Ge$_\text{C}$ in zinc-blende carborundum (neutral point defects, number density 1·10²⁰ cm⁻³) was studied in HSE06 (partly with r2SCAN force constants) + T-matrix and Boltzmann transport (remark: the same calculation in r2SCAN missed its lab check; may not be converged in the phonon mesh), where its phonon thermal conductivity at room temperature with the defect's mass mismatch but unchanged force constants equals 246 W m-1 K-1 and its κ$_{lat}$ at room temperature with the defect modeled as a pure force-constant perturbation equals 350 W m-1 K-1. One impact of a neutral 25 eV Ar atom on Cl-terminated Si(100)-(2×1) (one Cl per dimer atom) (incident along the normal, on a line that passes 1.91 Å from Si 1.2 Å below the top and 0.14 Å from Si 2.5 Å below the top, slab at 0 K, depths below the host's highest atom, negative above it) was studied in r2SCAN molecular dynamics (remark: the slab is thin for this impact; one trajectory, not a mean), where its projectile depth at 1.2 fs equals -4.56 Å, its projectile depth at 7.1 fs equals -3.91 Å, its projectile depth at 13 fs equals -3.26 Å, its projectile depth at 19 fs equals -2.61 Å, its projectile depth at 25.1 fs equals -1.96 Å and its projectile depth at 31.2 fs equals -1.31 Å. the second intermediate in the aqueous cleavage of the Hf-O bond of Hf(OH)3-OHf(OH)3 (a cluster model of HfO2) by F⁻ (1 further explicit water, etchant at 1 mol/L, a path on which the metal first binds the new group; at this point: with the bond whole and a new group other than water on the metal) was studied in ωB97M-V/SMD//B3LYP-D4, where its Wiberg bond order between the central Hf and the leaving O equals 0.49, its IAO charge on the central Hf atom equals 1.83 e, its IAO atomic charge on the departing O atom equals -0.82 e and its Wiberg index of the Hf–F bond just formed equals 0.66. CH$_{3}$NC(CH$_{3}$)NC/Ru(10$\bar{1}$5) was studied in optB88-vdW//rev-vdW-DF2 (remark: the same calculation in rev-vdW-DF2 missed its lab check), where its formation energy (gas-phase references: CH$_{4}$, NH$_{3}$, H$_{2}$) equals 3.16 eV. Within r2SCAN+rVV10, a substrate-free cubic CeO$_{2}$ film (Fm-3m fluorite phase, (100) orientation, 7 cation layers) (unpassivated) (remark: not checked against measurements) is found to have an average bond length of 2-fold coordinated surface O of 2.17 Å, a ⟨q$_{Bader}$⟩ of surface O_2c of -1.12 e, an average bond length of 4-fold coordinated surface O of 2.37 Å and a ⟨q$_{Bader}$⟩ of surface O_4c of -1.22 e. Within rev-vdW-DF2 on r2SCAN+rVV10 geometries, the reaction Si-O + HCl → Si-Cl + H-O of one molecule with one Si-O bond in amorphous SiO2 with one OH group to six Si (modelled as Si36O75H6) (at one 1.61 Å bond picked for a low product, with the attacked Si bonded to 4 O, and the leaving O to 2 Si at an angle of 141° to the bond) (remark: barely checked against measurements; the glass is a bond-switching model; probably about 0.2 eV too low, to judge by coupled cluster on molecules) is found to have a saddle-point energy (isolated molecule + pristine glass taken as zero) of 1.09 eV and an activation energy relative to the molecule's lowest-energy state next to the bond of 1.21 eV. Within transition-state theory on optB88-vdW//r2SCAN+rVV10, the reaction O-H* + Hf(NMe2)4 → O-Hf(NMe2)3* + HNMe2 (Hf(NMe2)4 = tetrakis(dimethylamido)hafnium) at a full inhibitor layer of methanesulfonic acid (bound by MeSO3H + OH* → CH3SO3* + H2O; 4.2 per nm²) on amorphous HfO$_{2}$ surface bearing 6.7 OH groups per nm² (1.19 nm² supercell, gas pressure 10 Pa) (remark: not checked against measurements; a surface atom is drawn up, over an unknown barrier; from a constrained structure, not a true saddle; one patch of a glass that a learned potential made; other bonds change too; the top may be a constrained point on the way into the layer; with estimated vibrations) is found to have a log10 of the net rate per site in s⁻¹ at 150 °C, ignoring competing reactions of -12.2, a log10 of the net rate per site in s⁻¹ at 250 °C, ignoring competing reactions of -11.3 and a log10 of the net rate per site in s⁻¹ at 350 °C, ignoring competing reactions of -10.7. Within ωB97M-V//PBE0-D3(BJ), the gas-phase reaction GeEt4 → GeHEt3 + C2H4 (remark: not checked against measurements) is found to have a ΔH‡_298K for a single step of 372.0 kJ/mol, a Gibbs activation energy of the one-step reaction at 298 K and 1 bar of 370 kJ/mol, a Gibbs activation energy of the one-step reaction at 500 K and 1 bar of 367 kJ/mol and a Gibbs activation energy of the one-step reaction at 700 K and 1 bar of 364 kJ/mol. Slip by 1/2[1-10] on (110) in tantalum(IV) carbide in Fm$\bar{3}$m (3% tensile strain normal to the plane, including the work done against the constant normal stress) was studied in DFT-r2SCAN, where its slip vector magnitude equals 3.155 Å. Within rev-vdW-DF2, the reaction Ti(NH)F* → TiNF* + H* on N/Ti-terminated TiN(100) (remark: this method missed its lab check; the barrier may be too low, as DFT didn't follow the whole path; the top lies below the separated reactants or products) is found to have a barrier height from the adsorbed reactant to the transition state of 1.01 eV. Within rev-vdW-DF2, the reaction TiCl* → Ti* + Cl* on Si-terminated TiSi(210) (axes b < c < a) (remark: the saddle has no imaginary mode on a rigid slab) is found to have a titanium-chlorine distance in the activated complex (bond being broken) of 3.73 Å, a net atomic Bader charges summed over the adsorbate in the transition state of 0.10 e and a ZPE correction to E$_{a}$,fwd of -0.01 eV. Within DFT-r2SCAN, interstitial O in amorphous In-Ga-Zn oxide (In:Ga:Zn = 3:1:2) (at a site where it rests at charge 0 as a peroxide ion, with O bonded to Zn at 2.16 Å, In at 2.21 Å, In at 2.40 Å, and O bonded to In at 2.12 Å, In at 2.25 Å, Fermi level at the conduction band minimum, against ½O2) (remark: a learned potential made the glass; not checked against measurements, and a related check on crystals missed; one site in one model) is found to have an E$_{f}$ (q = 0) of 0.46 eV. one Mo adatom on the Se-terminated face of free-standing Janus MoSSe monolayer (2H phase) was studied in DFT-HSE06, where its most positive stable charge state equals 1 e and its minimum stable charge state equals 0.00 e. SiBrI$_{2}$(ads) → SiI$_{2}$(ads) + Br(ads) on Si-terminated Mo$_{3}$Si(110) was studied in optB88-vdW//rev-vdW-DF2 (remark: not checked against measurements), where its energy change of the surface reaction, each species adsorbed on its own equals 0.07 eV. Within r2SCAN+rVV10, Sc-doped wurtzite GaN with Sc on 33.3% of cation sites, confined to alternate (0001) planes (Ga$_{32}$Sc$_{16}$N$_{48}$ supercell, cell shape and volume relaxed to zero stress) is found to have an effective coordination of Sc atoms of 4.0, an average bond length l$_{av}$ of Sc of 2.058 Å, an effective coordination of Ga atoms of 4.0, an average bond length l$_{av}$ of Ga of 1.968 Å, an effective coordination of N atoms of 3.9 and an average bond length l$_{av}$ of N of 1.993 Å. Within HSE06 on r2SCAN geometries, an O atom (bonded to 3 In; 2.97 Å from the defect) at interstitial H (charge -1; as a hydroxyl; nearest metals Zn at 2.3 Å, In at 2.6 Å, In at 2.8 Å, Zn at 2.9 Å and In at 2.9 Å) in a-In–Ga–Zn–O with cation ratio In:Ga:Zn = 5:1:6 (remark: such values missed their lab check; a learned potential made the glass; it may ionize in a larger cell; metals trap two of the electrons, and in HSE06 such forms are almost never as stable as charge +1) is found to have a nuclear quadrupole coupling constant C_Q of ¹⁷O of 3.23 MHz.